We ran r2SCAN ΔSCF on r2SCAN+rVV10 geometries on an N atom (in N2, which has no bond to the surface; bonded to N; accepting an H bond from O; one of 2 alike) of reacted N2O (split into N2 (with no bond to the surface) and O (on Si)) on (100) surface of Si0.5Ge0.5 with each dimer capped by OH at silicon and H at germanium, the groups alternating sides along the row (at a coverage of 0.82/nm²) (remark: not checked against measurements; one random arrangement of the alloy; other products may be lower) and found that its initial-state component of the N 1s binding-energy shift with respect to N bonded to one other N in the free N2O molecule is 0.18 eV. When an N atom (bonded to 1 Si at 1.76 Å and 3 Ga at 1.98 to 2.04 Å; bonded to the added Si; 1.4 Å into the GaN from the interface at the Ga face (0001) of GaN) at a Ga dangling bond (backed by three N) with Si in place of the Ga (charge +1; spin moment 1 μB; 0.9 Å into the GaN from the interface at the Ga face (0001) of GaN) in a stack of SiO2 on the polar planes of GaN is calculated with PBEsol ΔSCF on HSE06 geometries (remark: atoms' shifts narrowly missed their lab check; one small model of the interface), the N 1s initial-state shift with respect to the average binding energy in the interior of the GaN without the defect is 0.49 eV and the final-state shift ΔE_fin(N 1s) relative to the defect-free GaN interior mean is 0.09 eV. When an N atom (bonded to 2 C, and to Si of the surface) of intact adsorbed pyridine on amorphous Si3N4 with surface densities of 4.3 F per nm² and 4.3 NH per nm² (at a coverage of 0.86/nm²) is calculated with r2SCAN ΔSCF on r2SCAN+rVV10 geometries (remark: its lab check passed, but had no case like this; one small patch, and a learned potential made the glass; the surface is metastable, as it has a lower form), the initial-state term of ΔEB(N 1s) relative to the substrate line is 2.68 eV. When an N atom (in C12H33HfN4, which has no bond to the surface; bonded to H, 2 C and Hf) of reacted Hf(NEtMe)4 (turned into C12H33HfN4 (with H from the slab, with no bond to the surface)) on Ru(0001) slab with H adatoms in threefold fcc sites at full monolayer coverage (at a coverage of 0.63/nm²) is calculated with r2SCAN ΔSCF on r2SCAN+rVV10 geometries (remark: not checked against measurements; other products may be lower), the initial-state part of the N 1s shift (relative to N bonded to 2 C and Hf in gaseous Hf(NEtMe)4, after adding the adsorbate-free surface's work function) is 4.01 eV. When an N atom (bonded to 2 C and Hf) of intact adsorbed Hf(NMe2)4 on bare, distorted (100) surface of cubic TaN (at a coverage of 0.65/nm²) is calculated with r2SCAN ΔSCF on r2SCAN+rVV10 geometries (remark: its lab check passed, but had no case like this; the thin slab distorts; the surface is metastable, as it has a lower form; the slab is probably too thin, so it may be 0.4 eV off), the initial-state term of ΔEB(N 1s) relative to the substrate line is -0.93 eV. We ran r2SCAN ΔSCF on r2SCAN+rVV10 geometries on an N atom (in C8H24N4Ta; bonded to 2 C and Ta; one of 3 alike) of reacted Ta(NMe2)5 (split into C8H24N4Ta (on Mo and O) and C2H6N (on Mo)) on p(2×1)-O/Mo(110) (0.5 ML, threefold hollow) (at a coverage of 0.89/nm²) (remark: not checked against measurements; other products may be lower) and found that its initial-state part of the N 1s shift (relative to N bonded to 2 C and Ta in gaseous Ta(NMe2)5, a mean over 5 such atoms, after adding the adsorbate-free surface's work function) is 2.41 eV. When an N atom (in C4H13N2OTi; bonded to 2 C and Ti; one of 2 alike) of the adsorbed product of the step O-Ti(NMe2)3* + H2O → O-Ti(NMe2)2(OH)* + HNMe2 (earlier: Ti(NMe2)4 binds at O-H and loses NMe2 as HNMe2) on (0001) face of hexagonal-phase La2O3 after hydroxylation, with OH at an areal density of 10.0 nm⁻² (at a coverage of 0.83/nm²) is calculated with r2SCAN ΔSCF on r2SCAN+rVV10 geometries (remark: not checked against measurements; one of several forms of this termination; the surface is metastable, as it has a lower form; the product may have lower forms), the initial-state part of the N 1s shift (relative to N bonded to 2 C and Ti in gaseous Ti(NMe2)4) is -0.80 eV. We ran r2SCAN ΔSCF on r2SCAN+rVV10 geometries on an N atom (bonded to O of the surface) of reacted NF3 (split into NO (with O from the slab, with no bond to the surface) and 3 × F (on Cu)) on bare Cu2O(111) (coverage 0.81 per nm²) (remark: not checked against measurements; another termination may be more stable; the surface is metastable, as it has a lower form; includes a rearrangement of the slab; other products may be lower; functionals disagree widely) and found that its ΔBE_initial(N 1s) vs. N bonded to 3 F in NF3(g) is -1.07 eV. We ran r2SCAN ΔSCF on a substitutional Ga atom paired with a substitutional N atom (Ga(Ge)–N(Ge)) in diamond-cubic germanium in Fd-3m (at the measured lattice, charge 0, atom: N with 3 Ge at 2.08 to 2.09 Å and 1 Ga at 2.18 Å, part of the defect) (remark: such values missed their lab check; one k-point can split like atoms by about 0.3 eV) and found that its N 1s initial-state CLS vs. N_Ge (q = -1) is 1.53 eV.